Computed values

r2SCAN gives Ti3TaAl2N2 [P-6m2] a density of 6.350 g/cm³, a mean distance to the nearest neighbour of 2.277 Å, a lattice constant a of 2.986 Å and a lattice constant c of 27.54 Å.

HSE06 predicts that Sc2Te3 [Fddd] (+0.5% (100) biaxial strain) has a longest distance from Te to its first shell of neighbours of 2.962 Å and a strain normal to the (100) plane of -0.317 %.

PBEsol predicts that PtZn2Sn [P63/mmc] (remark: doubtful: the k-mesh, or the interpolation on it, may be too coarse) has a density of states within about 0.2 eV of the Fermi level of 0.225 states/eV per atom.

r2SCAN gives PbCd3SSe3 [P3m1] a volume of 30.3 Å³ per atom.